DFT results

Compound	System	Functional	Remark	ETS(covered) − ETS(clean), both relative to the gas phase [eV]
elementary step MoOCl3* + Al* ⟶ MoOCl2* + AlCl* on Al-precovered Mo(110) at 14.3 Al per nm²	1.12 nm² surface supercell	rev-vdW-DF2	this method missed its lab check on clean surfaces' barriers; the clean surface's value is doubtful	2.66